DFT results

1. LaAg2Bi2 in Cmcm: r2SCAN+rVV10 La 5d electron count per atom (filled states) 2.2, La 4f electron count per atom (filled states) 0.2, mean energy of the filled lanthanum 4f states measured from the Fermi level -1.50 eV, Ag 4d electron count per atom (filled states) 9.8, mean energy of the filled silver 4d states measured from the Fermi level -4.88 eV, Bi 6s electron count per atom (filled states) 1.7
2. AuNi4La in F-43m: DFT (r2SCAN) Au 5d electron count per atom (filled states) 9.6, mean energy of the filled gold 5d states measured from the Fermi level -4.43 eV
3. C20H16N2O in P-1: r2SCAN+rVV10 C 2p electron count per atom (filled states) 2.8, occupied C 2p band center relative to the valence band maximum -4.74 eV, H 1s electron count per atom (filled states) 0.7, occupied H 1s band center relative to the valence band maximum -5.39 eV, O 2p electron count per atom (filled states) 4.3, occupied O 2p band center relative to the valence band maximum -4.96 eV
4. Rh3Mg2O8 in C2/m: DFT (r2SCAN) Rh 4d electron count per atom (filled states) 7.0, mean energy of the filled rhodium 4d states measured from the Fermi level -3.23 eV, O 2p electron count per atom (filled states) 5.0, mean energy of the filled oxygen 2p states measured from the Fermi level -3.94 eV
5. InZn2PdSr in Imm2: DFT (r2SCAN) In 5p electron count per atom (filled states) 2.9, mean energy of the filled indium 5p states measured from the Fermi level -2.58 eV
6. Tl2TeI2Br4 in I4/m: r2SCAN+rVV10 Tl 6s electron count per atom (filled states) 2.0, occupied Tl 6s band center relative to the valence band maximum -3.88 eV, Tl 6p electron count per atom (filled states) 0.8, Te 5s electron count per atom (filled states) 2.0, occupied Te 5s band center relative to the valence band maximum -11.02 eV, Te 5p electron count per atom (filled states) 3.0
7. IrNi2Co in P2/m: DFT (r2SCAN) Co 3d electron count per atom (filled states) 7.7, mean energy of the filled cobalt 3d states measured from the Fermi level -2.80 eV, Ni 3d electron count per atom (filled states) 8.8, mean energy of the filled nickel 3d states measured from the Fermi level -2.26 eV, Ir 5d electron count per atom (filled states) 8.0, mean energy of the filled iridium 5d states measured from the Fermi level -3.76 eV
8. RbSbH2Br8 in P-1: r2SCAN+rVV10 Rb 4p electron count per atom (filled states) 6.0, occupied Rb 4p band center relative to the valence band maximum -9.51 eV, Sb 5s electron count per atom (filled states) 1.4, occupied Sb 5s band center relative to the valence band maximum -9.92 eV, Sb 5p electron count per atom (filled states) 2.4, H 1s electron count per atom (filled states) 0.5
9. AlZn4Mg2Ba in R-3m: DFT (r2SCAN) Ba 5p electron count per atom (filled states) 6.0, mean energy of the filled barium 5p states measured from the Fermi level -13.75 eV, Zn 3d electron count per atom (filled states) 10, mean energy of the filled zinc 3d states measured from the Fermi level -7.49 eV, Al 3p electron count per atom (filled states) 3.6, mean energy of the filled aluminum 3p states measured from the Fermi level -3.30 eV
10. NpThMgO6 in P-31c: r2SCAN+U Th 6d electron count per atom (filled states) 1.3, occupied Th 6d band center relative to the valence band maximum -2.90 eV, Th 5f electron count per atom (filled states) 0.6, occupied Th 5f band center relative to the valence band maximum -1.80 eV, Np 6d electron count per atom (filled states) 1.7, occupied Np 6d band center relative to the valence band maximum -3.39 eV
11. C16H16ClN3O4 in P-1: r2SCAN+rVV10 N 2p electron count per atom (filled states) 3.1, occupied N 2p band center relative to the valence band maximum -4.39 eV, Cl 3p electron count per atom (filled states) 5.2, occupied Cl 3p band center relative to the valence band maximum -2.25 eV
12. PdSrTe in P63/mmc: r2SCAN+rVV10 Pd 4d electron count per atom (filled states) 9.6, occupied Pd 4d band center relative to the valence band maximum -3.23 eV, Te 5s electron count per atom (filled states) 1.7, occupied Te 5s band center relative to the valence band maximum -12.66 eV, Te 5p electron count per atom (filled states) 4.9, occupied Te 5p band center relative to the valence band maximum -4.24 eV
13. Ca5CuZn4 in P4/mmm: DFT (r2SCAN) Cu 3d electron count per atom (filled states) 9.9, mean energy of the filled copper 3d states measured from the Fermi level -2.74 eV, Zn 3d electron count per atom (filled states) 10, mean energy of the filled zinc 3d states measured from the Fermi level -7.17 eV
14. FeNi2InN in P4/mmm: DFT (r2SCAN) Fe 3d electron count per atom (filled states) 6.7, mean energy of the filled iron 3d states measured from the Fermi level -2.83 eV, Ni 3d electron count per atom (filled states) 8.8, mean energy of the filled nickel 3d states measured from the Fermi level -2.14 eV, In 5s electron count per atom (filled states) 1.3, mean energy of the filled indium 5s states measured from the Fermi level -7.27 eV
15. NpPaMg2O8 in Cmmm: DFT (r2SCAN) Pa 6d electron count per atom (filled states) 1.6, occupied Pa 6d band center relative to the valence band maximum -3.45 eV, Pa 5f electron count per atom (filled states) 1.6, occupied Pa 5f band center relative to the valence band maximum -1.89 eV, Np 6d electron count per atom (filled states) 1.7, occupied Np 6d band center relative to the valence band maximum -4.11 eV
16. Sn3CaSe4 in Pm: r2SCAN+rVV10 Sn 5s electron count per atom (filled states) 1.8, occupied Sn 5s band center relative to the valence band maximum -6.23 eV, Sn 5p electron count per atom (filled states) 1.8, Se 4p electron count per atom (filled states) 4.7, occupied Se 4p band center relative to the valence band maximum -3.24 eV